Calculated properties

Sn3CdS4 [C2/m]
functional: DFT-LDA
calculated bandgap energy: 0.19 eV

cubic NiAsSe [No. 198], at 8 GPa
functional: GGA-PBE
calculated bandgap energy: 0.00 eV

orthorhombic HAlO$_{2}$ [No. 31]
functional: PBE0
calculated bandgap energy: 8.56 eV

monoclinic SnO$_{2}$ [No. 5]
functional: HSE06@PBE
calculated bandgap energy: 3.80 eV
experiment: SnO2 (P42/mnm): band gap = 3.54 eV

hexagonal WSiC$_{2}$ [No. 186], at 5 GPa
functional: GGA-PBEsol
calculated bandgap energy: 0.00 eV

monoclinic PdPt$_{3}$Ge$_{2}$Si$_{2}$ [No. 6], +1.2% biaxial strain in the (001) plane
functional: DFT-LDA
calculated bandgap energy: 0.00 eV

Hf2Si2SeS [P4mm], +1.5% uniaxial strain along [001]
functional: SCAN
calculated bandgap energy: 0.00 eV

rhombohedral NaSbSeTe [No. 160]
functional: WC
calculated bandgap energy: 0.81 eV

Mo$_{3}$Se$_{5}$S, freestanding sheet
functional: HSE03
calculated bandgap energy: 1.79 eV

monoclinic InGa$_{2}$AlAs$_{4}$ [No. 6], on the lattice of InGa2AlP4
functional: GGA-PBE
calculated bandgap energy: 0.63 eV

tetragonal InLiO [No. 123], -0.8% biaxial strain in the (110) plane
functional: r2SCAN meta-GGA
calculated bandgap energy: 0.00 eV

AgPt3Au2 [C2], +0.8% biaxial strain in the (001) plane
functional: r2SCAN meta-GGA
calculated bandgap energy: 0.00 eV